CaF2(111), ligand transfer F* + HBr → Br* + HF, which hands Br to a top Ca atom (originally bonded to 7 F), 1.52 nm² supercell
functional: r2SCAN+rVV10
remark: not checked against measurements
ΔE of the deepest bound state found vs. the separated reactants: -0.99 eV
ΔE_reaction, most strongly bound state found to noninteracting products: 0.72 eV

fluorinated α-Al2O3(0001), θ(F) = 10.2 nm⁻², ligand transfer F* + TiCl4 → Cl* + TiFCl3, which hands Cl to a top Al atom (originally bonded to 2 O and 2 F), 1.37 nm² supercell
functional: r2SCAN+rVV10
remark: not checked against measurements; the starting site has a lower form
ΔE of the deepest bound state found vs. the separated reactants: -1.16 eV
ΔE_reaction, most strongly bound state found to noninteracting products: 1.15 eV

(11-20)-oriented α-AlF3, ligand transfer F* + SiCl4 → Cl* + SiFCl3, which hands Cl to a top Al atom (originally bonded to 5 F), 1.39 nm² supercell
functional: HSE06-D3(BJ)//r2SCAN+rVV10
remark: not checked against measurements
ΔE of the deepest bound state found vs. the separated reactants: -1.14 eV
ΔE_reaction, most strongly bound state found to noninteracting products: 0.89 eV

fluorinated wurtzite ZnO(10-10), with 11.9 F per nm², ligand transfer F* + HI → I* + HF, which hands I to a top Zn atom (originally bonded to 4 F and 1 O), 1.34 nm² cell
functional: r2SCAN+rVV10
remark: not checked against measurements; the surface is metastable, as it has a lower form
ΔE of the deepest bound state found vs. the separated reactants: -1.56 eV
ΔE_reaction, most strongly bound state found to noninteracting products: 0.67 eV

F-terminated m-HfO2(-111) (18.3 F nm⁻²), ligand transfer F* + Zn(CH3)2 → CH3* + ZnF(CH3), which hands CH3 to a top Hf atom (originally bonded to 5 F and 3 O), 1.31 nm² supercell
functional: HSE06-D3(BJ)//r2SCAN+rVV10
remark: not checked against measurements; the starting site has a lower form; the surface is metastable, as it has a lower form
ΔE of the deepest bound state found vs. the separated reactants: -1.08 eV
ΔE_reaction, most strongly bound state found to noninteracting products: 2.22 eV

MgF2(110), ligand transfer F* + BCl3 → Cl* + BFCl2, which hands Cl to a top Mg atom (originally bonded to 5 F), 1.58 nm² supercell
functional: rev-vdW-DF2//r2SCAN+rVV10
remark: not checked against measurements
ΔE of the deepest bound state found vs. the separated reactants: -0.88 eV